Calculated properties

compound & symmetry & theory & refractive index at 589 nm for light polarized at 18° to b & n(589 nm) at 64° from the a axis & n(589 nm) at 36° from the a axis \\
\hline
CoS$_{2}$O$_{8}$ & P1 & r2SCAN+U shifted to the HSE06 gap & 1.83 & 2.02 & 2.82 \\